Simulation summary

a shorted capacitor of wurtzite AlN (0001) between IrAl(110) electrodes (8 cation planes thick, CsCl-type IrAl strained to fit the film, abrupt single-domain model, polarized from bottom to top, with one N moved from the film's outermost layer into the electrode at the bottom interface, one per 83 Å², neutral cell) was studied in RPBE on r2SCAN+rVV10 geometries (remark: not checked against measurements; the electrode is strained by up to 5.8%; an electrode reconstructed), where its N transfer energy from the film into the electrode equals 3.82 eV.
the W(110)/w-AlN(0001)/W(110) capacitor in short circuit (8 cation planes thick, bcc W strained to fit the film, abrupt single-domain model, polarized from bottom to top, with one N moved from the film's outermost layer into the electrode at the top interface, one per 42 Å², neutral cell) was studied in PBEsol with a finer k-mesh on r2SCAN+rVV10 geometries (remark: not checked against measurements), where its N transfer energy from the film into the electrode equals 2.74 eV.